DFT results

trigonal SnS2 (P-3m1), 1T polytype, pulled in tension in the [0001] direction, other stresses relaxed by r2SCAN+rVV10 -> Sn-S bond length (most elongated bond of this type) under a tensile strain of 9.4% 2.573 Å, Sn-S bond length (most elongated bond of this type) under a tensile strain of 10% 2.573 Å, Sn-S bond length (most elongated bond of this type) under a tensile strain of 11.2% 2.572 Å, Sn-S bond length (most elongated bond of this type) under a tensile strain of 12.5% 2.572 Å, Sn-S bond length (most elongated bond of this type) under a tensile strain of 15% 2.572 Å, Sn-S bond length (most elongated bond of this type) under a tensile strain of 17.5% 2.572 Å